DFT results

* cubic AgMnF3 (#221), fixed AgZnF3 cell: DFT (LDA) net magnetic moment μ 0.9 μB/atom